Calculated properties

1. perovskite SrTiO3 with 4 Ca for Sr in 8 formula units, one quasi-random cell, (001) film at -1% biaxial strain, space group Pm, pseudocubic axes a ≤ b: LDA (remark: not checked against measurements; the perovskite cell's tilts and polarity may come from its cation order; for one orientation of the dopants) average M–X–M angle between connected octahedra 159.8 °, largest departure of a unit-cell angle from 90° 0.1 °